DFT results

Within DFT-PBEsol, a hydrogen interstitial (H_i) in α-Al2O3 in R-3c, #167 (charge state +1) is found to have a distance from H to O (the nearest O) of 1.03 Å, a stretching force constant between H and O (the nearest O) of 26.7 eV/Å², a distance from H to O (the 2nd nearest O) of 1.65 Å, a stretching force constant between H and O (the 2nd nearest O) of -2.2 eV/Å², a distance from H to Al (the nearest Al) of 2.01 Å and a stretching force constant between H and Al (the nearest Al) of 3.7 eV/Å².
A hydrogen interstitial (H_i) in monoclinic HfO2 (charge state -1) was studied in DFT-PBEsol, where its distance from H to O (the 2nd nearest O) equals 2.13 Å, its stretching force constant between H and O (the 2nd nearest O) equals 3.5 eV/Å², its distance from H to O (the 3rd nearest O) equals 2.13 Å, its stretching force constant between H and O (the 3rd nearest O) equals 2.9 eV/Å², its distance from H to O (the 4th nearest O) equals 2.28 Å and its stretching force constant between H and O (the 4th nearest O) equals 2.4 eV/Å².
Interstitial H in wurtzite ZnO in P63mc (charge +1) was studied in DFT-r2SCAN, where its distance from H to O (the nearest O) equals 0.97 Å, its distance from H to Zn (the nearest Zn) equals 2.07 Å and its distance from H to Zn (the 2nd to 4th nearest Zn) equals 2.47 Å.
A hydrogen interstitial (H_i) in beta-Ga2O3 (charge state +1) was studied in DFT-HSE06, where its distance from H to O (the nearest O) equals 1.06 Å, its stretching force constant between H and O (the nearest O) equals 15.4 eV/Å², its distance from H to O (the 2nd nearest O) equals 1.39 Å, its stretching force constant between H and O (the 2nd nearest O) equals -3.8 eV/Å², its distance from H to Ga (the 2 nearest Ga) equals 2.35 Å and its stretching force constant between H and Ga (the 2 nearest Ga) equals 2.9 eV/Å².